## Gd(OH)2Cl (space group Pnma, orthorhombic)
r2SCAN+rVV10 results
total magnetic moment per atom: 0.58 μB/atom

## ThNBr (space group P4/nmm, tetragonal)
r2SCAN+rVV10 results
principal component of the electric field gradient at the thorium site: 33.4 ×10²¹ V/m²
(Vxx − Vyy)/Vzz at the Th site: 0.00
Th NQCC (absolute value): 2514 MHz
highest Th NQR frequency: 754 MHz
principal component of the electric field gradient at the nitrogen site: 0.59 ×10²¹ V/m²
(Vxx − Vyy)/Vzz at the N site: 0.00

## thallium cobalt indium fluoride TlCoInF6 (space group C2/m, monoclinic)
r2SCAN+U results
5s-projected electron count per In site in the occupied bands: 0.4
DOS-weighted average of E − E_VBM over occupied In 5s states: -6.75 eV
5p-projected electron count per In site in the occupied bands: 0.5
DOS-weighted average of E − E_VBM over occupied In 5p states: -5.06 eV
2p-projected electron count per F site in the occupied bands: 5.6
DOS-weighted average of E − E_VBM over occupied F 2p states: -4.05 eV

## strontium ruthenium oxide Sr2Ru2O7 (space group Fd-3m, cubic)
r2SCAN results
net magnetization: 0.014 T
spin polarisation at the Fermi level: -61 %

## Sn3As4 (space group C2/m)
r2SCAN+rVV10 results
unscreened plasma energy of the conduction electrons: 4.53 eV
smallest principal Drude plasma energy ħω_p: 2.07 eV
lowest-energy plasmon: 15.72 eV
solar absorptance αs (opaque): 44 %
light transmittance τv of a 10 nm layer: 22 %
energy width ΔE of the hyperbolic window: 0.16 eV

## Hf2Ni3AgAl2 (space group P3m1)
r2SCAN results
average volume per atom: 15.2 Å³ per atom

## cadmium thorium molybdenum oxide CdThMo3O12 (space group P63/m, hexagonal)
r2SCAN results
NN Mo–O separation: 1.75 angstrom
NN Cd–O separation: 2.31 angstrom
NN Th–O separation: 2.45 angstrom

## Ti3RhIr2 (space group P4/mmm)
r2SCAN results
interband contribution to ε2 at 3 eV: 24
interband contribution to ε2 at 5 eV: 13

## lithium tin vanadium oxide Li3SnV4O12 (space group P1, triclinic)
r2SCAN+U results
total magnetic moment per atom: 0.15 μB/atom

## potassium scandium indium chloride KScIn2Cl6 (space group R-3, rhombohedral)
r2SCAN+rVV10 results
Pugh's ratio B/G: 2.30
speed of sound (longitudinal): 2.93 km s⁻¹
shear sound velocity: 1.54 km s⁻¹
mean acoustic wave velocity: 1.72 km s⁻¹
Debye temperature: 166 K
minimal lattice thermal conductivity (k_min): 0.35 W/(m·K)

## B8 BaO
r2SCAN results
O NQCC (absolute value): 0.066 MHz
highest O NQR frequency: 0.020 MHz

## ordered Mg0.5Hg0.5S (space group Pmc21, orthorhombic)
r2SCAN results
Pugh's ratio B/G: 3.38
speed of sound (longitudinal): 4.06 km s⁻¹
shear sound velocity: 1.87 km s⁻¹
mean acoustic wave velocity: 2.11 km s⁻¹
Debye temperature: 217 K
minimal lattice thermal conductivity (k_min): 0.52 W/(m·K)